{"formula": "cubic NaAsF₆", "sg": "Fm-3m", "case": "free carriers (electrons)", "xc": "HSE06 with spin–orbit coupling", "600 K Seebeck coefficient when doped to 1e+18 carriers per cubic centimeter [μV/K]": -555, "600 K Seebeck coefficient when doped to 1e+19 carriers per cubic centimeter [μV/K]": -358, "600 K Seebeck coefficient when doped to 1e+20 carriers per cubic centimeter [μV/K]": -172, "600 K Seebeck coefficient when doped to 1e+21 carriers per cubic centimeter [μV/K]": -50}